- Te-doped t-ZrO2 (P42/nmc, 12.5% Te on cation sites), stress-free, one quasi-random Zr28Te4O64 cell: LDA (remark: not checked against measurements) pseudocubic lattice parameter, shortest axis 5.072 Å, intermediate pseudo-cubic cell parameter 5.090 Å, longest pseudocubic axis 5.150 Å
- monoclinic hafnia in P21/c, monoclinic, S-C pair (SO–CO), charge +4, at a 3-fold site of O, C1 symmetry: HSE06 at r²SCAN's lattice mean C–O distance (defect C to 2 O neighbours) 1.308 Å
- a Si dangling bond (backed by two Ge and one O) near the interface of HfO2/SiO2 on Si0.75Ge0.25(001) strained to Si, 0.4 Å into the Si0.75Ge0.25 from interface 4, the lower (001) face of Si0.75Ge0.25 against SiO2, total charge -1, reaction: Si-H + H in a bond of the channel → bare Si + H2: HSE06 + transition-state theory with a kT/h prefactor (remark: one path at one site in one model; the bonds that change differ from those named; the products have a lower arrangement; this method missed its lab check) log10 of the backward rate constant in s⁻¹, including ZPE correction, at 125 °C 5.1, log10 of the backward rate constant in s⁻¹, including ZPE correction, at 400 °C 8.5
- S at the Rh(111)/N-terminated wurtzite AlN(000-1) coincidence interface, most stable site, one solute atom per 0.75 nm², matched at 4:3 surface cells, rotated by 30°, AlN strained by -0.1% and -0.1%: r²SCAN (remark: an idealized interface, with no sites tried inside the AlN) shortest S-Rh distance from the solute 2.35 Å, shortest S-N distance from the solute 3.16 Å, Bader charge of the S solute -0.29 e, V_Vor(S solute) 12.9 Å³